According to HSE06 fit to orders, LTO lanthanum cuprate (transition: Néel) has a mean-field T_N from exchange constants fitted to magnetic orderings in HSE06 of 588 K, a θ_CW (HSE06, fit to magnetic configurations) of -713 K, a magnon bandwidth from HSE06 energy mapping of 315 meV and a spin-wave velocity (HSE06, total-energy mapping) of 120.6 km s⁻¹.

According to r2SCAN, CaAs2P (P-1) has a shear modulus of elasticity of 27 GPa and an elastic modulus (E) of 68 GPa.

At the r2SCAN level, molybdenum chromium boride (MoCrB4) (R3m) shows a theoretical density of 6.27 g/cc, an energy above the convex hull of competing phases of 16 meV atom⁻¹, a cohesive energy per atom of 6.03 eV atom⁻¹ and an electronic density of states at the Fermi level N(E_F) of 0.35 per eV per atom.

At the r²SCAN+rVV10 level, indium tin oxide (In2SnO4) (Pbca) shows a magnetic moment per atom of 0.00 Bohr magnetons per atom.

At the r2SCAN level, CuSc3O5 (C2/m) shows an atomic volume of 12.8 A^3/atom.

According to r2SCAN, the (001) surface plane of Ti-Cu-Au compound TiCu2Au (Pmmn) has a workfunction of 4.45 eV.

At the r²SCAN+rVV10 level, the (01-1) surface of Cs8CrO5(N3)3F (P1) (no spin) (remark: perhaps lowered by a distortion) shows a specific surface energy of 0.26 J m-2.

At the r²SCAN+DMFT at 600 K with a fixed double counting, paramagnetic level, cobalt nickel boride (Co4Ni3B3) (P63mc) (double counting: fixed, bands: r2scan, kelvin: 600) shows a DMFT gap in the paramagnetic phase of 0.0 eV, a maximum persistent local magnetic moment along one axis in the paramagnetic state (DMFT) of 0.37 μ_B and a largest DMFT instantaneous local moment m_inst along the spin quantisation axis of 1.45 μ_B.

According to r2SCAN, CmNi (Cmcm) has a K_0 of 76 GPa.

According to r²SCAN+U, copper titanium oxide (Cu3TiO4) (C2/m) has a largest site-resolved magnetic moment of 0.68 μ_B, a magnetisation μ_0M of 0.00 T and an E(lowest non-FM order) − E(FM) of -2 meV per magnetic atom.

According to r2SCAN, fluorite-type iron disilicide has a ΔE_f of -0.08 eV atom⁻¹. When FeSi2 (Cmce) is measured, the formation enthalpy is -18.6 kcal/mol, or -0.269 eV/atom (298 K).

At the r²SCAN+rVV10 level, CuCoIn2Se5 (Pm) shows a ΔE_f of -0.47 eV atom⁻¹.